Computed values

aluminum arsenide (AlAs)
functional: GGA-PBE
lattice constant a: 5.732 Å
experiment: a = 5.661 Å (cubic, 300 K)

hexagonal zirconium mononitride (ZrN) [P6$_{3}$/mmc, No. 194]
functional: GGA-PBE
lattice constant a: 3.191 Å
lattice constant c: 5.496 Å
density: 7.210 g/cm³
mean distance to the nearest neighbour: 2.298 Å
shortest distance between two atoms: 2.298 Å
experiment: ZrN (fcc, Fm-3m): density 7.32 g/cm³

Janus SnSSe [P3m1], Br substituting for Se, under +0.75% of biaxial strain in the (0001) plane, 1 in 9
functional: PBE+D3(BJ)
lattice constant a: 3.782 Å
lattice constant c: 5.967 Å
mean distance from the doped site to its 3 nearest neighbours: 2.905 Å
change in volume per atom: 2.091 %

monoclinic BiSb$_{5}$Se$_{3}$Te$_{6}$ [Cm, No. 8]
functional: r2SCAN+D3(BJ)
lattice constant a: 21.92 Å
lattice constant b: 4.212 Å
lattice constant c: 11.27 Å